## Ge₄CO₆ in F4̄3m
r2SCAN results
highest hole effective mass in any crystal direction: 12.89 mₑ
VB1–VB2 splitting at the VBM: 0.00 eV
smallest energy separation to the next band among states near the valence band maximum: 0.00 eV
energy separation between the VBM and the opposite-spin valence band edge: 0.00 eV

## chalcopyrite ZnGeP₂ in I4̄2d, temperature: 300, mass of: Zn, mass: 9.0
Boltzmann equation in r²SCAN, with Zn's mass set to 9 results
average lattice thermal conductivity at 300 K (BTE, r2SCAN) with the atomic mass of one element changed: 50.66 W/m-K
maximum directional κL at 300 K from the r2SCAN phonon Boltzmann transport equation with one element's mass modified: 50.89 W/m-K
lowest directional κL at 300 K (r2SCAN, phonon BTE, mass of one element altered): 50.55 W/m-K
κL,max/κL,min at 300 K (r²SCAN, BTE, mass of one element modified): 1.01
direction-averaged κL at 300 K without isotope scattering (r2SCAN phonon BTE, modified atomic mass for one element): 58.01 W/m-K
average frequency-normalised phonon broadening at 300 K from Boltzmann transport in r2SCAN with a modified mass for one element: 0.36 %